r²SCAN+rVV10 gives HCl adsorbed on amorphous HfO2 with 6.7 F per nm² (coverage 0.84 per nm², intact) (remark: one small patch, and a learned potential made the glass; the surface is metastable, as it has a lower form; at best metastable, as a reacted form is lower in r2SCAN+rVV10) a shortest adsorbate–surface Cl–Hf distance of 2.84 Å, a d_min(H···F) for Cl-H···F hydrogen bonds donated by the adsorbate of 1.97 Å and a maximum change in Cl–H bond length upon adsorption of 0.027 Å.